Calculated properties

- gaseous ReO3(OH), name: hydroxotrioxorhenium: G0W0@ωB97X-D3(BJ)//ωB97X-D3(BJ) (remark: not checked against measurements) E_B of occupied level 7 (numbered from the HOMO, degenerate levels grouped) 16.0 eV, E_B of occupied level 8 (numbered from the HOMO, degenerate levels grouped) 19.3 eV, E_B of occupied level 9 (numbered from the HOMO, degenerate levels grouped) 29.7 eV, E_B of occupied level 10 (numbered from the HOMO, degenerate levels grouped) 32.6 eV
- gaseous WO2(OEt)2, name: diethoxodioxotungsten: G0W0@ωB97X-D3(BJ)//ωB97X-D3(BJ) (remark: not checked against measurements) E_B of occupied level 7 (numbered from the HOMO, degenerate levels grouped) 13.2 eV, E_B of occupied level 8 (numbered from the HOMO, degenerate levels grouped) 13.7 eV, E_B of occupied level 9 (numbered from the HOMO, degenerate levels grouped) 13.9 eV, E_B of occupied level 10 (numbered from the HOMO, degenerate levels grouped) 13.9 eV, E_B of occupied level 11 (numbered from the HOMO, degenerate levels grouped) 15.3 eV, E_B of occupied level 12 (numbered from the HOMO, degenerate levels grouped) 15.4 eV
- gaseous Co(OH)2, name: dihydroxocobalt: G0W0@ωB97X-D3(BJ)//ωB97X-D3(BJ) (remark: not checked against measurements) E_B of occupied level 7 (numbered from the HOMO, degenerate levels grouped) 11.8 eV, E_B of occupied level 8 (numbered from the HOMO, degenerate levels grouped) 11.9 eV, E_B of occupied level 9 (numbered from the HOMO, degenerate levels grouped) 12.4 eV, E_B of occupied level 10 (numbered from the HOMO, degenerate levels grouped) 13.5 eV, E_B of occupied level 11 (numbered from the HOMO, degenerate levels grouped) 14.5 eV, E_B of occupied level 12 (numbered from the HOMO, degenerate levels grouped) 14.9 eV
- gaseous RuH(CO)2, name: dicarbonylhydridoruthenium: G0W0@ωB97X-D3(BJ)//ωB97X-D3(BJ) (remark: not checked against measurements) E_B of occupied level 7 (numbered from the HOMO, degenerate levels grouped) 11.5 eV, E_B of occupied level 8 (numbered from the HOMO, degenerate levels grouped) 14.1 eV, E_B of occupied level 9 (numbered from the HOMO, degenerate levels grouped) 15.9 eV, E_B of occupied level 10 (numbered from the HOMO, degenerate levels grouped) 16.2 eV, E_B of occupied level 11 (numbered from the HOMO, degenerate levels grouped) 18.9 eV, E_B of occupied level 12 (numbered from the HOMO, degenerate levels grouped) 19.0 eV